Calculations on W₂Sn₂S₅Te₃ (space group P3m1) (-0.5% (0001) biaxial strain) with rev-vdW-DF2 yield a volume of 22.6 Å³ per atom.
With MACE-MPA-0 (machine-learned potential), we obtain for CSi₇ (space group Pm) a volume of 17.7 Å³ per atom.